Calculated properties

Compound & Space group & Case & Method & Remark & Substitution energy [eV] \\
\hline
orthorhombic Pd$_4$Ni$_2$Ge$_2$Si & Amm2 & Zn$_{Pd}$ (site 1 of 3), 1 of 16 replaced & PET-OMat-S (machine-learned potential) & - & 0.97 \\
orthorhombic V$_3$Cr$_3$Mn$_2$ & Pmmm & Sn$_{Cr}$ (next to 2 Cr and 6 V), 1 of 12 replaced & SOGGA & doubtful: it includes the strain energy of another functional's geometry & 1.32 \\
RuO2 & P42/mnm & Na substituting for Ru, 1 in 8 & PET-OMAD-S (machine-learned potential) & - & 0.43 \\
monoclinic ordered W$_{0.5}$Mo$_{0.5}$O$_2$ & C2/m & Sb$_{Mo}$, 1 of 6 replaced & r2SCAN-L & doubtful: it includes the strain energy of another functional's geometry & 3.99 \\
cubic TiIr$_6$Rh & Fm-3m & Co$_{Rh}$, 1 of 4 replaced & MACE-MPA-0 (machine-learned potential) & - & 0.32 \\
orthorhombic NaLiY$_2$F$_8$ & Cmcm & O$_{F}$ (next to 1 Na and 2 Y), 1 of 16 replaced & r2SCAN & - & 4.19 \\
monoclinic Bi$_2$Si$_2$O$_7$ & C2/m & Sn$_{Si}$, 1 of 6 replaced & WC & doubtful: it includes the strain energy of another functional's geometry & 4.36 \\
hexagonal ZrTe (zirconium monotelluride) & P-6m2 & Hf$_{Zr}$, 1 of 18 replaced & HSE06 & - & 0.52 \\
cubic VMo$_3$ & Fm-3m & Nb$_{V}$, 1 of 8 replaced & rev-vdW-DF2 & doubtful: it includes the strain energy of another functional's geometry & 0.24 \\
tetragonal Mg$_2$CdHgSe$_4$ & I-42m & Ga$_{Hg}$, 1 of 4 replaced & AM05 & doubtful: it includes the strain energy of another functional's geometry & 0.10 \\
monoclinic CuAu$_2$Te$_4$ & C2/m & Br$_{Te}$ (7-fold site), 1 of 16 replaced & optB88-vdW & doubtful: it includes the strain energy of another functional's geometry & -0.60 \\
tetragonal HfPd$_6$Al & P4/mmm & Ni$_{Pd}$ (next to 4 Hf and 8 Pd), 1 of 24 replaced & r2SCAN+rVV10 & - & 0.68 \\